Calculated properties

Al2GeTe (I-42d) was studied in HSE06 with spin–orbit coupling, where its undoped a-axis Seebeck coefficient at 900 K equals -170 uV/K and its S_c (undoped, 900 K) equals -17 uV/K.